Simulation summary

## pristine Mo(110) slab, band of the umbrella of CH3 bonded to Ga (one mode per cell) at the reacting site after the step GaMe3 → GaMe2* + Me*, 1.1 nm² supercell
rev-vdW-DF2 results
remark: not checked against measurements; the product may have lower forms
out-of-plane IR intensity per cell: 0.0 km/mol

## amorphous SiO$_2$ slab bearing 4.1 OH per square nanometer of surface, band of the rock of CH3 bonded to Si (mixed with the antisymmetric Si-C stretch of CH3 bonded to Si; the lower in wavenumber of 2 such; one mode per cell) at the reacting site after the step O-H* + SiMe3(OEt) → O-SiMe2(OEt)* + CH4, 1.5 nm² supercell
rev-vdW-DF2 results
remark: not checked against measurements; one small patch, and a learned potential made the glass; the product may have lower forms
out-of-plane IR intensity per cell: 13 km/mol

## AlN(10-10), with one NH2 on each top Al and one H on each top N, band of the antisymmetric Al-N stretch of NH bonded to three Al (one mode per cell) at the reacting site after the step N-H* + Hf(NEtMe)4 → N-Hf(NEtMe)3* + HNEtMe, 0.9 nm² cell
r2SCAN+rVV10 results
remark: not checked against measurements; noisy force constants; the product may have lower forms
out-of-plane IR intensity per cell: 4.9 km/mol

## a-Si$_3$N$_4$ with NH$_2$ and NH surface densities of 4.3 and 4.3 nm⁻², band of the symmetric N-H stretch of NH2 bonded to Si (2 modes per cell) at the reacting site before the step N-H* + SiMe3(NMe2) → N-SiMe3* + HNMe2, 1.2 nm² supercell
rev-vdW-DF2 results
remark: not checked against measurements; one small patch, and a learned potential made the glass
out-of-plane IR intensity per cell: 4.1 km/mol

## amorphous InGaZnO$_4$ slab bearing 6.9 OH per square nanometer of surface, band of the bend of OH bonded to Ga (the higher in wavenumber of 2 such; one mode per cell) at the reacting site before the step O-GaMe2* + H2O → O-GaMe(OH)* + CH4 (earlier: GaMe3 binds at O-H and loses Me as CH4), 1.2 nm² supercell
PBEsol results
remark: not checked against measurements; one small patch, and a learned potential made the glass; noisy force constants
out-of-plane IR intensity per cell: 17 km/mol

## clean Si(001)-(2×1) surface, band of the wag of SiH2 bonded to C and Si (mixed with the rock of CH3 bonded to Si; Si-C stretch of CH3 bonded to Si; one mode per cell) at the reacting site after the step SiH3CH3(g) → SiH2CH3* + H* (at the two atoms of one dimer (bare Si and bare Si)), 2.4 nm² supercell
PBEsol results
remark: not checked against measurements; the product may have lower forms; rough, from few k-points
IR band intensity per simulation cell (sum over both field directions parallel to the surface): 18 km/mol

## pristine Ru(0001) slab, band of the symmetric Co-C stretch of CH bonded to two C and Co (one mode per cell) at the reacting site after the step CoCp(CO)2 → Co(C5H5)(CO)* + CO*, 1.0 nm² supercell
rev-vdW-DF2 results
remark: not checked against measurements; the product may have lower forms
out-of-plane IR intensity per cell: 1.1 km/mol